Calculated properties

AM05 run on SnTe (space group R-3m), neutral Sn vacancy, under +0.75% of biaxial strain in the (0001) plane, 32-atom cell, Te-rich finished: E_f = 0.41 eV
LAK run on Ge1 La2 Mg1 O6 (space group Pmm2), neutral O vacancy (site 1 of 5), pure-element reservoirs, 30-atom supercell (remark: doubtful: it includes the strain energy of another functional's geometry) finished: E_f = 4.21 eV
SevenNet-l3i5 (machine-learned potential) run on YAlO3 (space group Imma), neutral Al-on-Y antisite, 40-atom cell, from the pure elements finished: E_f = 3.54 eV
PET-OMat-S (machine-learned potential) run on Ga2AsSb (space group Pmm2), neutral Ga vacancy (next to 3 As and 1 Sb), 24-atom cell, from the pure elements finished: E_f = 2.45 eV
r2SCAN meta-GGA run on Si (space group Ia-3), neutral Si vacancy, 32-atom cell, from the pure elements finished: E_f = 2.40 eV; vs experiment: Si (Fd-3m): vacancy formation energy 3.6 eV (EPR)
DFT-LDA run on Pd1 Pt1 Se2 Te2 (space group Pm), neutral Pt vacancy, pure-element reservoirs, 24-atom supercell (remark: doubtful: it includes the strain energy of another functional's geometry) finished: E_f = 1.71 eV
RPBE run on F1 H2 La1 (space group P6/mmm), neutral F vacancy, pure-element reservoirs, 32-atom supercell (remark: doubtful: it includes the strain energy of another functional's geometry) finished: E_f = 6.65 eV
DFT-LDA run on MoW2N3 (space group R32), neutral B interstitial, 24-atom cell, from the pure elements (remark: doubtful: it includes the strain energy of another functional's geometry) finished: E_f = 2.87 eV